compound & symmetry & system & functional & remark & isotropic ¹⁷O hyperfine coupling a [MHz] & axial ¹⁷O hyperfine coupling b (A∥ = a + 2b) [MHz] & quadrupole coupling eQVzz/h of ¹⁷O [MHz] & field-gradient asymmetry η & net spin on the atom (in its Voronoi cell) [electrons] & net s spin on the atom (in its PAW sphere) [electrons] \\
\hline
alpha-quartz SiO2 & P3221 & B on Si's site next to F on O's site, charge -1, spin 1/2, about C1 symmetry, nucleus: O with 2 Si at 1.60 to 1.65 Å, 1.65 Å from the atom with the most spin, the lower in isotropic coupling's size of 2 such & HSE06 & this charge is never the stable one & -51.3 & -6.18 & -5.63 & 0.16 & 0.040 & 0.006 \\